Y3GaSi in Cmmm was studied in r2SCAN meta-GGA, where its 44 component of the elastic stiffness tensor in Voigt notation equals 62.0 GPa, its 55 component of the elastic stiffness tensor in Voigt notation equals 59.6 GPa and its 66 component of the elastic stiffness tensor in Voigt notation equals 32.4 GPa.

Within r2SCAN+SOC, rubidium strontium phosphate (RbSrPO4) in No. 62 is found to have a r²SCAN bandgap including SOC of 6.06 eV.

CaP4 in P21/c was studied in r2SCAN meta-GGA, where its G equals 25.8 GPa, its Young's modulus equals 66.6 GPa, its Poisson's ratio σ equals 0.29, its mass density equals 2.35 g/cm^3, its inverse volume compressibility equals 51.8 GPa and its universal anisotropy index A^U equals 0.58.

CoYbCsS3 in No. 63 was studied in r2SCAN+rVV10, where its largest sphere-integrated spin magnetic moment equals 2.27 μ_B and its stabilization energy of the best altermagnetic state over the best competing magnetic state equals -13 meV per magnetic atom.

BaGaN in Pmma was studied in r2SCAN+rVV10, where its ρλ figure of merit along the worst transport axis equals 114 ×10⁻¹⁶ Ω m².

AlMnCrV in No. 216 was studied in r2SCAN meta-GGA, where its magnetization M equals 0.75 μB per atom.

Within r2SCAN+U+rVV10, MgV6O5F19 in P1 is found to have a 24 component of the elastic stiffness tensor in Voigt notation of -5.6 GPa, a 25 component of the elastic stiffness tensor in Voigt notation of 1.2 GPa, a 26 component of the elastic stiffness tensor in Voigt notation of -3.3 GPa, a 34 component of the elastic stiffness tensor in Voigt notation of 1.6 GPa, a 35 component of the elastic stiffness tensor in Voigt notation of 1.2 GPa and a 36 component of the elastic stiffness tensor in Voigt notation of -2.2 GPa.

Within r2SCAN+rVV10, ULa3K3S8 in No. 166 is found to have an n-type DOS effective mass of 2.9 m_e, an effective density of states for electrons at T = 300 K of 1.2e+20 per cm³, an energy of the next same-spin conduction band above the lowest conduction band of 0.21 eV, a ΔE from CBM to opposite-spin CBM of 0.74 eV, a hole eff. mass of 3.2 m_e and a hole DOS effective mass of 2.5 m_e.

SrGeAs2 in C2/c was studied in r2SCAN+SOC, where its valence-band spin splitting equals 0.00 meV, its valence-band spin-splitting strength αv equals 0.00 eV Å, its conduction-band spin splitting equals 0.00 meV and its SOC-induced spin-splitting parameter α (conduction band) equals 0.00 eV Å.

Pd5Ga3 in Cmmm was studied in r2SCAN meta-GGA, where its real permittivity ε′ at 633 nm equals -2.3 and its imaginary part of the relative permittivity at 633 nm equals 21.

Within r2SCAN meta-GGA, Ti2GeC in No. 166 is found to have a λ at the reflectance dip of 610 nm and a reflectance at the dip of 47 %.

Cu2NaRbF6 in No. 47 was studied in r2SCAN+U, where its modulus of the sodium nuclear quadrupole coupling e²Qq/h equals 1.85 MHz, its highest zero-field quadrupole resonance frequency of the Na nuclei equals 0.991 MHz, its electric field gradient Vzz at Cu equals -27.9 ×10²¹ V/m², its ηQ(Cu) equals 0.57, its modulus of the copper nuclear quadrupole coupling e²Qq/h equals 148 MHz and its highest zero-field quadrupole resonance frequency of the Cu nuclei equals 78.1 MHz.